NaGaHfCl6 in No. 163 by r2SCAN with spin–orbit coupling => valence spin splitting 0.00 meV, valence spin splitting coefficient α 0.00 eV Å, conduction spin splitting 0.00 meV, conduction spin splitting coefficient α 0.00 eV Å